Simulation summary

## orthorhombic Sr2PdAu3Ge4 [C222]
vdW-DF-cx results
remark: doubtful: it includes the strain energy of another functional's geometry
ΔH_mix relative to SrPd2Ge2 (I4/mmm) and SrAu2Ge2 (I4/mmm): -2.457 meV per atom

## tetragonal Hf3C2N(001) surface [I4/mmm], 6.9 Å film
PBEsol results
avg. NN distance rNN: 2.227 Å
distance between the top and bottom atomic planes of the slab: 4.566 Å
minimum interatomic distance: 2.171 Å

## zinc-blende GaSb, V_{Sb}^{0}, 32-atom cell, Ga-rich
PBE results
remark: doubtful
defect formation enthalpy ΔHf: 2.3 eV

## rhombohedral SnBiSbTe4 [R3m]
PET-MAD-S 1.6 (machine-learned potential) results
remark: doubtful: it includes the strain energy of another functional's geometry
enthalpy of formation: -0.2 eV atom⁻¹